Computed values

Within LAK on r2SCAN geometries, an O atom (bonded to 2 In, 1 Ga and 1 Zn; 2.70 Å from the defect) at interstitial H (charge -1; as a hydroxyl; nearest metals Ga at 2.4 Å, Zn at 2.5 Å, Zn at 2.5 Å, In at 2.6 Å and In at 3.1 Å) in a-InGaZnO4 at a low density of 5.24 g/cm³ (remark: such values missed their lab check; a learned potential made the glass; metals trap two of the electrons, and in HSE06 such forms are almost never as stable as charge +1; includes a lasting rearrangement of the glass) is found to have a ¹⁷O quadrupole coupling constant (C_Q) of -3.13 MHz.
The band of the O-H stretch of weakly hydrogen-bonded OH bonded to Si (one mode per cell) at the reacting site before the step O-H* + Hf(MeCp)2Me(OMe) → O-Hf(MeCp)2(OMe)* + CH4 on α-cristobalite SiO2(101) surface with 4.9 single silanol groups per nm² (cell area 1.6 nm²) was studied in r2SCAN+rVV10, where its avg. bond length (stretching bonds) equals 0.968 angstrom, its Cartesian IFC between the bonded atoms in the bond direction equals 47.1 eV/Å² and its hydrogen-bonded H···O separation equals 2.30 angstrom.